DFT results

free-standing (101) slab of polar orthorhombic (Pca21) ZrO<sub>2</sub> with 4 cation layers, polarized along c, with OH⁻ and H⁺ bound to the positive and negative surfaces respectively, each at a coverage of 1 per 37 Å² by r²SCAN+rVV10 (remark: not checked against measurements) -> mean bond length of O bound to 2 cations (at the polarization's positive face) 2.03 Å, mean Bader charge of O bound to 2 cations (at the polarization's positive face) -1.28 e, mean bond length of O bound to 3 cations (at the polarization's positive face) 2.17 Å, mean Bader charge of O bound to 3 cations (at the polarization's positive face) -1.33 e, mean bond length of OH bound to 2 cations (at the polarization's positive face) 2.22 Å, mean Bader charge of OH bound to 2 cations (at the polarization's positive face) -0.71 e
HfO<sub>2</sub> (Pca2₁), film orientation (111), biaxial strain ε = +1% by r²SCAN+rVV10 -> volume per cation site 33.49 Å³, mean polar displacement of the anions from their fluorite sites 0.278 Å, mean in-plane stress (positive if tensile) 3.9 GPa
a-LaAlO<sub>3</sub>, reaction La-O + NH3 → La-NH2 + H-O of one molecule with one La-O bond, local geometry of one bond selected for a low transition state: length 2.28 Å, La–O–La angles involving it 103° and 114°, 6 O nearest neighbours at the attacked La, 3 La at the leaving O by transition-state theory on r²SCAN+rVV10 (remark: not checked against measurements; a learned potential made the glass; other bonds change too; the search is unsure in glasses with a metal; the attacked bond doesn't fully break; no tunnelling or back reaction) -> log10 of the rate constant in s⁻¹ (once the molecule is beside the bond, 400 °C) 9.9, log10 of the rate per bond in s⁻¹ (in equilibrium with the gas at 1 bar, 400 °C) 6.9, log10 of the rate constant in s⁻¹ (once the molecule is beside the bond, 900 °C) 11.3, log10 of the rate per bond in s⁻¹ (in equilibrium with the gas at 1 bar, 900 °C) 5.8
one added water molecule (whole or as two hydroxyls) in amorphous In-Zn oxide (In:Zn = 1:3), at a site beside a void where it rests at charge 0 as two hydroxyls, with O bonded to Zn at 2.00 Å, Zn at 2.02 Å, Zn at 2.04 Å, and O bonded to In at 2.16 Å, Zn at 2.21 Å, Zn at 2.26 Å by DD-PBE0 (remark: a learned potential made the glass; not checked against measurements, and a related check on crystals missed; one site in one model) -> energy as two hydroxyls less that as the whole molecule -0.33 eV
the reaction SiCl3F* → SiCl3* + F* on Si-terminated C49-TiSi2(021) (axes a < c < b) by rev-vdW-DF2 (remark: this method missed its lab check; DFT didn't follow the whole path) -> activation barrier from the adsorbed reactant 0.52 eV, energy of the transition state relative to the gas-phase reactant 0.18 eV
clean Ge(100)-p(2×2) with buckled dimers, reaction PCl3 → PCl2* + Cl*, surface cell area 1.28 nm² by HSE06-D3(BJ)//r²SCAN+rVV10 (remark: not checked against measurements) -> reaction energy (from the separated reactants to the adsorbed products) -2.37 eV
AlRu [Pm-3m], carbon atoms inserted at random interstitial positions, N<sub>defects</sub>/N<sub>sites</sub> = 2.8/100 by PBEsol -> root-mean-square displacement of the atoms from their lattice sites 0.12 Å, largest principal strain against the perfect crystal at equal volume (in any cell, uncertain by up to 2 points) 1.0 %, mean number of Al neighbors of an interstitial 2, mean number of Ru neighbors of an interstitial 4
Gd/Nb co-doped tetragonal HfO<sub>2</sub> (P42/nmc) with 3.12% Gd and 3.12% Nb on the cation sites, 0 GPa, Hf<sub>30</sub>GdNbO<sub>64</sub> quasirandom supercell, single configuration by HSE06 on r²SCAN+rVV10 geometries (remark: not checked against measurements; 4f levels left out) -> theoretical band gap (counting any defect levels) 4.97 eV
gaseous WF5(NEtMe), name: (ethylmethylamido)pentafluorotungsten by ωB97M-V without VV10//ωB97X-D3(BJ) -> dipole moment 5.65 D
Ag on pristine free-standing 1L h-BN (single atom) by RPBE on r²SCAN+rVV10 geometries (remark: not checked against measurements) -> barrier to pass through the sheet from where it lands 8.45 eV
NiAl [Pm-3m], Mn migration by the vacancy mechanism, on Al's site, paired with a vacancy of Al by r2SCAN -> Bader charge of Mn (at the transition state) 0.80 e, magnetic moment of Mn (at the transition state) 4.03 μB, relaxation volume (at the transition state) 1.2 Å³, shortest Mn-Ni distance (at the transition state) 2.35 Å
gas-phase reaction BBr3 → BBr2 + Br by RPBE//PBE0-D3(BJ) (remark: not checked against measurements) -> reaction enthalpy at 298 K 375.6 kJ/mol
gaseous TaCl3(SMe), name: trichloro(methanethiolato)tantalum by ωB97M-V//ωB97X-D3(BJ) (remark: not checked against measurements) -> adiabatic ionization energy 7.00 eV
the gas-phase reaction Al(CH3CH(CH3)O)(CH3)2 → Al(CH3CHO)(CH3)2 + CH3 by optB88-vdW//PBE0-D3(BJ) (remark: not checked against measurements) -> reaction enthalpy at 298 K 336.0 kJ/mol
Mo thermal ALD process Mo(PF<sub>3</sub>)<sub>6</sub>/O<sub>2</sub>/CH<sub>3</sub>OH on Mo(110), doses: 10 Pa for 2 s then 100 Pa for 10 s then 100 Pa for 10 s, with 5 s purges by a mean-field microkinetic model on RPBE//rev-vdW-DF2 (worse than guessing on published processes) (remark: this model missed its lab check; saturation is unsure, as dense layers rebuild the surface; no growth of Mo; that may be false, as this functional puts deposition too far uphill) -> net Mo growth per cycle (100 °C) 0.00 atoms/nm², net Mo growth per cycle (200 °C) 0.00 atoms/nm², net Mo growth per cycle (300 °C) 0.00 atoms/nm², net Mo growth per cycle (400 °C) 0.00 atoms/nm²
alpha-quartz SiO<sub>2</sub>, oxygen monovacancy neighboring boron replacing silicon, charge 0, spin 1/2, about C1 symmetry, nucleus: O with 2 Si at 1.61 to 1.63 Å, 1.63 Å from the atom with the most spin by HSE06 -> isotropic ¹⁷O hyperfine coupling a -50.9 MHz, axial ¹⁷O hyperfine coupling b (A∥ = a + 2b) -12.6 MHz, quadrupole coupling eQVzz/h of ¹⁷O -5.20 MHz, field-gradient asymmetry η 0.38, net spin on the atom (in its Voronoi cell) 0.075 electrons, net s spin on the atom (in its PAW sphere) 0.006 electrons
the gas-phase dissociative ionization e⁻ + AsHF2 → AsHF + F⁺ + 2 e⁻ by B2GP-PLYP-D3(BJ)//ωB97X-D3(BJ) (remark: not checked against measurements) -> thermochemical threshold energy at 0 K 21.96 eV
the 180° domain wall on (31-40) in wurtzite ZnO, an IDB* with a kink every 3½ cells, whose step moves those kinks, at +4% biaxial strain across the polar axis by r²SCAN+rVV10 -> mean bond length of Zn (inside a domain) 1.995 Å, mean bond length of Zn (at the wall) 1.999 Å, mean bond length of Zn (at the moving wall's transition state) 2.003 Å
bare (001) surface of the monoclinic polymorph of WO<sub>3</sub>, ordered monolayer of the thiol C11H22S (R-SH → RS* + H*, R = undec-10-enyl, H* on a surface anion), packing density 1.84 molecules/nm², 1 per supercell by rev-vdW-DF2 (remark: protons moved, so the layer isn't quite the equation's product) -> number of gauche bonds in the tails 0 per cell, mean number of bonds to the surface 1 per molecule, bond length from the molecule's S to the surface's W 2.81 Å
Si(111) with one H on each top Si atom, etch step (*Si)SiH3 → *SiH + SiH2(g) (SiH2 leaving), 1.15 nm² supercell by rev-vdW-DF2//r²SCAN+rVV10 (remark: r2SCAN+rVV10 missed its lab check on barriers; a structure isn't fully relaxed; no saddle was found) -> activation barrier 2.77 eV
amorphous Si<sub>3</sub>N<sub>4</sub> surface with 4.3 NH<sub>2</sub> nm⁻² and 4.3 NH nm⁻², reaction MeSH → SMe* + H* (by S-H scission, opening one of the surface's Si-N bonds; MeSH = methanethiol), surface cell area 1.16 nm² by r²SCAN+rVV10 (remark: not checked against measurements; its edge-sharing tetrahedra may be unusually reactive; one patch of a glass that a learned potential made; the slab has a lower form) -> reaction energy (from the separated reactants to the adsorbed products) -0.52 eV
amorphous phase of InGaZnO<sub>4</sub> (270 K/ps quench), O atom (neighbours Ga at 2.04 Å (which has 5 O), In at 2.08 Å (5 O), Zn at 2.17 Å (5 O), In at 2.21 Å (5 O); 3.84 Å from the defect) at an O vacancy holding one H (charge +1; as H on metal; the missing O was bonded to 2 In and 1 Ga; nearest metals Ga at 1.9 Å, In at 2.3 Å, In at 2.6 Å, Zn at 2.8 Å and In at 3.1 Å) by LAK on r²SCAN geometries (remark: such values missed their lab check; a learned potential made the glass) -> quadrupole coupling C_Q of ¹⁷O -1.94 MHz, field-gradient asymmetry η 0.81
breaking of the silicon–silicon bond in Si(GeH<sub>3</sub>)<sub>2</sub>(OH)-SiH<sub>3</sub> (a molecular model of SiGe) by the F⁻ ion in water, 3 extra explicit H2O, [etchant] = 1 M, associative alternative to the lowest pathway found by LC-ωPBE-D3(BJ)/SMD//B3LYP-D4 (remark: this method missed its lab check) -> Gibbs energy barrier at 25 °C (largest rise from the reactants or any minimum reached first) 94.8 kJ/mol
the reaction acac* → CH3C(CH)O* + CH3CO* on Ir(211), acac: acetylacetonate by harmonic transition-state theory on rev-vdW-DF2 (remark: this method missed its lab check on barriers) -> log10 of the forward rate constant in s⁻¹ (200 °C) 6.5, log10 of the forward rate constant in s⁻¹ (300 °C) 7.7, log10 of the forward rate constant in s⁻¹ (400 °C) 8.5, log10 of the backward rate constant in s⁻¹ (300 °C, per site at unit coverages) 1.4
amorphous Si2N2O, one triplet O2 molecule, at one cell's bottleneck, centred 1.54 Å from the nearest atom of the undisturbed glass, closest contact O to N 2.22 Å by r²SCAN on r²SCAN+rVV10 geometries (remark: not checked against measurements; a learned potential made the glass; the search can miss sites where the gas takes an electron or reacts; for the intact gas, which may also react with the glass; the gas reacts beyond the saddle) -> barrier to permeation (highest point of the easiest path through the glass, relative to the free gas) 3.72 eV, barrier to diffusion (highest point of the easiest path through the glass, relative to the lowest site) 3.09 eV
substitutional Cl on the Ru site at the RuAl(110)/Ti(0001) coincidence interface, solute coverage 1 atom per 1.26 nm², 10:18 coincidence cell, 5.3° rotation, Ti strained -2.2% and -4.2% by PBEsol (remark: not checked against measurements; an idealized interface, with no sites tried inside the Ti; a lower structure may exist; a lower, rearranged form isn't counted) -> segregation energy from a substitutional site in bulk RuAl (negative if bound) (most stable site) -1.41 eV
reaction Al(acac)(CH3)* → Al(acac)* + CH3* on Al/Sc-terminated Al3Sc(111), acac: acetylacetonate by rev-vdW-DF2 (remark: this method missed its lab check) -> activation barrier from the adsorbed reactant 1.10 eV
BPSG (Si<sub>28</sub>B<sub>6</sub>P<sub>4</sub>O<sub>75</sub> model, Si:B:P = 14:3:2), reaction Si-O + H2O → Si-OH + H-O of one molecule with one Si-O bond, at the TS for cleavage of one typical Si–O bond (length 1.64 Å, Si–O–Si angle 128°, Si center bound to 4 O, departing O to 2 Si) by r²SCAN+rVV10 (remark: the glass is a bond-switching model; a higher saddle may lie on the way) -> imaginary wavenumber with the rest of the glass held still 20 cm-1, distance from the attacked Si to the leaving O 1.86 Å, distance from the attacked Si to the molecule's O 1.83 Å, distance from the molecule's O to the transferred H 1.47 Å, distance from the leaving O to the transferred H 1.04 Å
iridium cluster (n = 2) on a monolayer WSe<sub>2</sub> support, not reacted with the substrate by PBEsol (remark: the same calculation in r2SCAN+rVV10 missed its lab check; rests on an intact structure that is metastable against reacting with the surface; its magnetic state differs between methods; the flat form isn't level) -> energy of the heaped or upright form less the flat-lying form -0.09 eV
a free-standing (11-20) film of 3 cation layers cut from wurtzite (P63mc) AlN, bare by r²SCAN+rVV10 (remark: this method missed its lab check) -> change from the bulk in the spacing between cation layers 1 and 2 (counted from the surface, mean of both faces) -9.8 %
gas-phase reaction RhF3 + NH3 → RhF2(NH2) + HF by ωB97M-V -> magnitude of the transition state's imaginary frequency 379 cm-1, N-H distance in the transition state (breaking bond) 1.402 Å, Rh-F distance in the transition state (breaking bond) 2.264 Å, F-H distance in the transition state (forming bond) 1.068 Å, Rh-N distance in the transition state (forming bond) 1.962 Å
4-formula-unit perovskite SrTiO<sub>3</sub> cell containing 1 Y in place of Ti and 1 H on interstitial sites, minimum-energy configuration among those sampled, fully optimized, P1 symmetry, a ≤ b ≤ c in pseudocubic notation by PBEsol (remark: not checked against measurements; the cell is polar, so this may be a frozen ferroelectric's response; omits the quantum motion that keeps real SrTiO3 non-polar; includes local shifts around the defects) -> ionic polarization from formal charges 16.5 μC/cm²